Hg2SiF6 (space group P-1) by r2SCAN+rVV10 → hull distance 0.0 meV atom⁻¹, cohesive energy of the solid 3.83 eV atom⁻¹, crystallographic density Dx 7.02 g/cm3, formation enthalpy with spin-orbit coupling -2.528 eV atom⁻¹
cubic Ca2Sn (space group Fm-3m) by hybrid DFT (HSE06) → calculated direct band gap 1.21 eV, calculated Eg (with SOC) 0.93 eV, calculated lowest direct bandgap including spin-orbit interaction 1.11 eV [measured: Ca2Sn (PbCl2 type, Pnma): band gap 0.9 eV; Ca2Sn (Pnma): band gap 0.9 eV (298 K)]
Y5Pd4Ge6 (space group Immm) by DFT (r2SCAN) → Fermi-level DOS projected onto Y 4d orbitals (per eV per Y atom) 0.38, Fermi-level DOS projected onto Pd 4d orbitals (per eV per Pd atom) 0.13, Fermi-level DOS projected onto Ge 4s orbitals (per eV per Ge atom) 0.010, Fermi-level DOS projected onto Ge 4p orbitals (per eV per Ge atom) 0.17
huntite-type DyAl3(BO3)4 by DFT (r2SCAN) → electron occupation of the 5d subshell per dysprosium atom 1.1, DOS-weighted average of E − E_VBM over occupied Dy 5d states -3.14 eV, electron occupation of the 3p subshell per aluminum atom 0.7, DOS-weighted average of E − E_VBM over occupied Al 3p states -4.47 eV, electron occupation of the 2p subshell per boron atom 1.0, DOS-weighted average of E − E_VBM over occupied B 2p states -4.72 eV